DFT results

| compound | space group | system | method | result |
|---|---|---|---|---|
| In₂AlSb₃ | C222, No. 21 | - | DFT-PBEsol | energy relative to the I-4m2 order -2.309 meV/atom |
| CdInGaSe4 | I-4 | -4.5% biaxial strain in the (110) plane, other dimensions held | DFT-r2SCAN | hole mass (harmonic mean over directions) 0.286 m_e; energy relative to the unstrained cell 34.77 meV/atom; mean in-plane stress, positive in tension -4.867 GPa |